Simulation summary

Zn₃Mg₂S₅ in Imm2, #44; DFT (LDA); theoretical smallest direct gap: 2.120 eV
Sn₅PbSe₆(010) slab in C2/m, #12, 12.7-Å-thick slab; BEEF-vdW; theoretical smallest direct gap: 0.786 eV
Ba₃Na₃AsSb₂, slab model of the (101̄0) surface, ≈7-Å-thick layer with the outermost Ba substituted by Ca, indices in the ordered crystal's lattice basis; PBEsol+D3; theoretical smallest direct gap: 0.207 eV
Al₂CS(110) slab in I4̄2d, #122, 8.9-Å-thick slab; WC; theoretical smallest direct gap: 1.072 eV